Calculated properties

| compound | symmetry | case | method | remark | result | lab value |
|---|---|---|---|---|---|---|
| monoclinic Y4Co2Sn5 | #12 | -0.5% biaxial strain parallel to (010) | r²SCAN | - | lattice parameter a 13.74 Å; b 4.442 Å; unit-cell parameter c 10.52 Å; crystallographic density D_x 6.993 g/cm³; mean nearest-neighbour distance 2.741 Å; minimum first-shell distance around Y 3.049 Å | - |
| rhombohedral KCoO2 | #166 | - | PBEsol | - | electron band mass 1.26 mₑ | - |
| orthorhombic RuNb2Cr2N5 | #44 | - | TASK | - | DOS within ~0.2 eV of E_F 0.305 states/eV per atom; spin polarisation near the Fermi level 8.14 %; highest spin magnetic moment among all atomic sites 3.074 μB | - |
| tetragonal ThCuPO | #129 | +2% biaxial strain parallel to (110) | HSE06 | - | DOS within ~0.2 eV of E_F 0.018 states/eV per atom | - |
| hexagonal Pb4SiC3 | #187 | - | r2SCAN+rVV10 | - | volume per atom 22.9 Å³/atom | - |
| Sc3Ti5P8 | R-3m | - | PBEsol | - | formation energy -1.32 eV atom⁻¹ | - |
| tetragonal ZrTiMoN3 | #107 | - | r²SCAN | - | volume per atom 10.7 Å³/atom | - |
| Gd3NbO7 | C2221 | - | PBEsol | - | volume per atom 13.5 Å³/atom | - |
| orthorhombic Sc3InAl2N6 | #38 | - | PBEsol | - | volume per atom 10.6 Å³/atom | - |
| monoclinic C7H4BrNSe | #4 | - | LDA | - | electron band mass 2.36 mₑ | - |
| Li8SnGeO8 | Amm2 | +3% shear strain between [010] and [001] | PBEsol | - | hole conductivity effective mass (directional harmonic mean) 1.509 mₑ; median of the energy distribution of optical transitions 9.076 eV; strain energy 1.165 meV atom⁻¹; shear stress τ 1.235 GPa | - |
| tetragonal Zr8In4Zn3Ga | #139 | - | PET-OMat-S (machine-learned potential) | - | lowest zone-centre optic mode frequency (negative when imaginary) 76.51 cm^-1 | - |
| orthorhombic SrGe2Se3 | #71 | using the SrSn2Se3 cell parameters | HSE06 | - | theoretical minimum direct band gap 1.783 eV | - |
| distorted-rutile niobium dioxide | #88 | -0.5% biaxial strain parallel to (001) | vdW-DF3-opt1 | - | theoretical band gap 0.46 eV | unstrained NbO2 (I41/a): band gap 0.88 eV |
| cubic ThRhAs | #215 | - | r²SCAN | - | formation energy -0.54 eV atom⁻¹ | - |
| orthorhombic FeCoNi4 | #47 | - | PBEsol | - | formation energy -0.04 eV atom⁻¹ | - |
| trigonal SnHfMoS6 | #156 | under 4 GPa | r2SCAN+SOC | - | DOS within ~0.2 eV of E_F 0.181 states/eV per atom | - |
| tetragonal MnAu5Sb | #123 | - | PBEsol | without LO-TO splitting | highest Γ-point phonon frequency 167 cm^-1 | - |
| tetragonal Pb2Cd2SnS5 | #107 | -1% biaxial strain parallel to (110) | HSE06 | - | ε_⊥ (normal to the (110) plane) 0.298 % | - |
| orthorhombic Cu4Zn3 | #71 | - | PET-OMAD-S (machine-learned potential) | - | formation energy -0.10 eV atom⁻¹ | - |
| hexagonal gallium(II) telluride | #194 | under 6 GPa | LDA | - | DOS within ~0.2 eV of E_F 0.035 states/eV per atom | - |
| tetragonal Sc6In2CN | #123 | - | MACE-MPA-0 (machine-learned potential) | - | volume per atom 18.3 Å³/atom | - |
| tetragonal CaInZnSi2 | #119 | - | HSE06 | without LO-TO splitting | highest Γ-point phonon frequency 443 cm^-1 | - |
| InGa2BP4 | Pm | - | sX-LDA | - | theoretical band gap 0.78 eV | - |
| trigonal Cu2FeAlO4 | #164 | - | rigid-ion Morse (force field) | without LO-TO splitting | highest Γ-point phonon frequency 954 cm^-1 | - |
| trigonal Li2AgF3 | #164 | under 3 GPa | r2SCANh | - | theoretical minimum direct band gap 3.898 eV; median of the energy distribution of optical transitions 12.04 eV | - |
| Y5Zr3N8 | R-3m | - | PBEsol | - | second-order elastic constant C33 396.0 GPa; second-order elastic constant C44 162.7 GPa; ν_VRH 0.205; longitudinal acoustic velocity (polycrystalline average) 7.927 km/s; polycrystalline shear wave velocity 4.829 km/s; Debye characteristic temperature from elastic data 672.5 K | - |
| tetragonal GeSiO4 | #113 | +0.8% biaxial strain parallel to (100) | PBEsol | - | theoretical minimum direct band gap 2.822 eV | - |
| orthorhombic aluminium monoxide | #44 | -2% biaxial strain parallel to (010) | vdW-DF2 | - | electron band mass 0.82 mₑ | - |
| tetragonal Mg2SSe | #141 | - | r²SCAN | - | formation energy -1.56 eV atom⁻¹ | - |
| orthorhombic Fe2PtPd3Ni2 | #47 | - | PET-OMat-S (machine-learned potential) | - | bulk modulus 142 GPa | - |
| V2ZrCo3 | P4/mmm | - | LDA | - | bulk modulus 213 GPa | - |